SeOF2 in P1, at 1 GPa / r²SCAN+D3(BJ) (remark: without LO-TO splitting) / ω_max(Γ) 1009 cm-1
YGaH6 in R-3m / HISS (remark: without LO-TO splitting) / ω_max(Γ) 1740 cm-1
ZnPtBa in P6₃/mmc, No. 194 / SevenNet-l3i5 (machine-learned potential) (remark: without LO-TO splitting) / ω_max(Γ) 158 cm-1
LaMgNO in Pmc2₁, No. 26 / MACE-MPA-0 (machine-learned potential) (remark: without LO-TO splitting) / ω_max(Γ) 469 cm-1